Compound & Space group & System & Theory & Remark & Result \\
\hline
NbAl₃ & I4/mmm & decohesion between adjacent (100) planes, D022 structure, cut between atomic planes 1.92 Å apart, with Nb and Al outermost on both sides & r2SCAN & - & cleavage stress σ at an opening of 1.05 Å (unrelaxed) 26.3 GPa; cleavage stress σ at an opening of 1.4 Å (unrelaxed) 17.3 GPa; cleavage stress σ at an opening of 1.9 Å (unrelaxed) 6.98 GPa; cleavage stress σ at an opening of 2.6 Å (unrelaxed) 2.33 GPa; cleavage stress σ at an opening of 3.6 Å (unrelaxed) 0.81 GPa \\
Al & Fm-3m & cleavage through a sheet of Cu on Al sites in the (111) plane, 3.63 Cu per nm² or 1 per 4 primitive cells of the plane, neutral cell, cut between atomic planes 2.30 Å apart & r2SCAN & - & cleavage stress σ at an opening of 2.2 Å (unrelaxed) 2.45 GPa \\
TiAl3 & I4/mmm & cleavage on the (001) plane, D022 structure, cut between atomic planes 2.14 Å apart, with Al outermost on one side and Ti and Al on the other & r2SCAN & r2SCAN probably overstates the clean faces' magnetism & cleavage stress σ at an opening of 0.15 Å (unrelaxed) 11.1 GPa; cleavage stress σ at an opening of 0.3 Å (unrelaxed) 18.2 GPa; cleavage stress σ at an opening of 0.45 Å (unrelaxed) 22.2 GPa; cleavage stress σ at an opening of 0.6 Å (unrelaxed) 24.0 GPa; cleavage stress σ at an opening of 0.68 Å (unrelaxed) 24.2 GPa; cleavage stress σ at an opening of 0.8 Å (unrelaxed) 23.8 GPa \\
WSi₂ & I4/mmm & decohesion between adjacent (100) planes, C11b-type, cleavage between two mixed W–Si planes spaced 1.61 Å apart & r2SCAN & - & cleavage stress σ at an opening of 1.4 Å (unrelaxed) 20.0 GPa; cleavage stress σ at an opening of 1.9 Å (unrelaxed) 10.8 GPa; cleavage stress σ at an opening of 2.6 Å (unrelaxed) 3.70 GPa; cleavage stress σ at an opening of 3.6 Å (unrelaxed) 0.98 GPa \\
Co & P63/mmc & cleavage through a sheet of Zn on Co sites in the (0001) plane, 4.78 Zn per nm² or 1 per 4 primitive cells of the plane, neutral cell, cut between atomic planes 1.98 Å apart & PBEsol & - & cleavage stress σ at an opening of 0.25 Å (unrelaxed) 26.5 GPa; cleavage stress σ at an opening of 0.45 Å (unrelaxed) 33.0 GPa; cleavage stress σ at an opening of 0.53 Å (unrelaxed) 33.3 GPa; cleavage stress σ at an opening of 0.65 Å (unrelaxed) 32.5 GPa; cleavage stress σ at an opening of 0.9 Å (unrelaxed) 27.6 GPa; cleavage stress σ at an opening of 1.4 Å (unrelaxed) 16.1 GPa \\
MgF₂ & P4₂/mnm & decohesion between adjacent (001) planes, rutile structure, cleaved between atomic layers 1.52 Å apart, both surfaces terminated by Mg and F & r2SCAN & - & cleavage stress σ at an opening of 1.05 Å (unrelaxed) 14.8 GPa; cleavage stress σ at an opening of 1.4 Å (unrelaxed) 9.91 GPa; cleavage stress σ at an opening of 1.9 Å (unrelaxed) 5.40 GPa; cleavage stress σ at an opening of 2.6 Å (unrelaxed) 1.96 GPa; cleavage stress σ at an opening of 3.6 Å (unrelaxed) 0.46 GPa \\
TiN & Fm3̄m & decohesion between adjacent (100) planes, cleavage across an interplanar gap of 2.12 Å, exposing Ti and N atoms on each side & r2SCAN & - & cleavage stress σ at an opening of 1.05 Å (unrelaxed) 15.3 GPa; cleavage stress σ at an opening of 1.4 Å (unrelaxed) 7.99 GPa; cleavage stress σ at an opening of 1.9 Å (unrelaxed) 3.45 GPa; cleavage stress σ at an opening of 2.6 Å (unrelaxed) 1.63 GPa; cleavage stress σ at an opening of 3.6 Å (unrelaxed) 0.74 GPa \\
CoAl & Pm3̄m & decohesion between adjacent (111) planes, complementary Al- and Co-terminated surfaces, initial interplanar distance 0.81 Å at the cleavage plane & r2SCAN & r2SCAN probably overstates the clean faces' magnetism & cleavage stress σ at an opening of 1.4 Å (unrelaxed) 20.9 GPa; cleavage stress σ at an opening of 1.9 Å (unrelaxed) 12.7 GPa; cleavage stress σ at an opening of 2.6 Å (unrelaxed) 6.07 GPa; cleavage stress σ at an opening of 3.6 Å (unrelaxed) 1.97 GPa \\
IrAl & Pm3̄m & decohesion between adjacent (110) planes, cleavage across an interplanar gap of 2.12 Å, exposing Ir and Al atoms on each side & r2SCAN & - & cleavage stress σ at an opening of 0.15 Å (unrelaxed) 20.6 GPa; cleavage stress σ at an opening of 0.3 Å (unrelaxed) 30.3 GPa; cleavage stress σ at an opening of 0.45 Å (unrelaxed) 33.1 GPa; cleavage stress σ at an opening of 0.6 Å (unrelaxed) 32.4 GPa; cleavage stress σ at an opening of 0.8 Å (unrelaxed) 28.4 GPa; cleavage stress σ at an opening of 1.05 Å (unrelaxed) 22.2 GPa \\
Fe & Im3̄m & (110) cleavage through a layer of substitutional Cu on Fe sites, Cu areal density 4.55 nm⁻², i.e. 1 per 4 in-plane primitive cells, uncharged cell, interlayer spacing 1.97 Å at the cut & PBEsol & - & cleavage stress σ at an opening of 2.2 Å (unrelaxed) 6.89 GPa \\
Ag & Fm3̄m & decohesion between adjacent (110) planes, interlayer spacing 1.45 Å at the cleavage plane & r2SCAN & - & cleavage stress σ at an opening of 1.4 Å (unrelaxed) 8.39 GPa; cleavage stress σ at an opening of 1.9 Å (unrelaxed) 5.35 GPa; cleavage stress σ at an opening of 2.6 Å (unrelaxed) 2.56 GPa; cleavage stress σ at an opening of 3.6 Å (unrelaxed) 0.65 GPa \\
Ir & Fm3̄m & decohesion between adjacent (311) planes, interlayer spacing 1.16 Å at the cleavage plane & r2SCAN & - & cleavage stress σ at an opening of 1.05 Å (unrelaxed) 33.1 GPa; cleavage stress σ at an opening of 1.4 Å (unrelaxed) 25.7 GPa; cleavage stress σ at an opening of 1.9 Å (unrelaxed) 15.0 GPa; cleavage stress σ at an opening of 2.6 Å (unrelaxed) 6.01 GPa; cleavage stress σ at an opening of 3.6 Å (unrelaxed) 1.41 GPa \\
Mo & Im3̄m & decohesion at a (110) layer of interstitial hydrogen atoms, H areal density 3.56 nm⁻², i.e. 1 per 4 in-plane primitive cells, uncharged cell, interlayer spacing 2.23 Å at the cut & r2SCAN & - & cleavage stress σ at an opening of 0.25 Å (unrelaxed) 27.8 GPa; cleavage stress σ at an opening of 0.45 Å (unrelaxed) 35.3 GPa; cleavage stress σ at an opening of 0.57 Å (unrelaxed) 36.3 GPa; cleavage stress σ at an opening of 0.65 Å (unrelaxed) 36.0 GPa; cleavage stress σ at an opening of 0.9 Å (unrelaxed) 32.1 GPa; cleavage stress σ at an opening of 1.4 Å (unrelaxed) 20.6 GPa \\
SiC & F4̄3m & decohesion between adjacent (110) planes, cleavage across an interplanar gap of 1.54 Å, exposing Si and C atoms on each side & r2SCAN & - & cleavage stress σ at an opening of 1.4 Å (unrelaxed) 30.7 GPa; cleavage stress σ at an opening of 1.9 Å (unrelaxed) 13.9 GPa; cleavage stress σ at an opening of 2.6 Å (unrelaxed) 4.01 GPa; cleavage stress σ at an opening of 3.6 Å (unrelaxed) 0.79 GPa \\
RuAl & Pm3̄m & decohesion between adjacent (111) planes, complementary Ru- and Al-terminated surfaces, initial interplanar distance 0.86 Å at the cleavage plane & r2SCAN & r2SCAN probably overstates the clean faces' magnetism & cleavage stress σ at an opening of 1.05 Å (unrelaxed) 31.3 GPa; cleavage stress σ at an opening of 1.4 Å (unrelaxed) 23.8 GPa; cleavage stress σ at an opening of 1.9 Å (unrelaxed) 15.1 GPa; cleavage stress σ at an opening of 2.6 Å (unrelaxed) 7.21 GPa; cleavage stress σ at an opening of 3.6 Å (unrelaxed) 2.01 GPa \\
Ru & P6₃/mmc & (0001) cleavage through a layer of substitutional Ca on Ru sites, Ca areal density 3.95 nm⁻², i.e. 1 per 4 in-plane primitive cells, uncharged cell, interlayer spacing 2.13 Å at the cut & r2SCAN & - & cleavage stress σ at an opening of 0.25 Å (unrelaxed) 25.0 GPa; cleavage stress σ at an opening of 0.45 Å (unrelaxed) 31.0 GPa; cleavage stress σ at an opening of 0.58 Å (unrelaxed) 31.7 GPa; cleavage stress σ at an opening of 0.65 Å (unrelaxed) 31.5 GPa; cleavage stress σ at an opening of 0.9 Å (unrelaxed) 28.5 GPa; cleavage stress σ at an opening of 1.4 Å (unrelaxed) 18.7 GPa \\